Within WC, BiSb6 [C2/m] is found to have a cell volume per atom of 30.0 Å³/atom.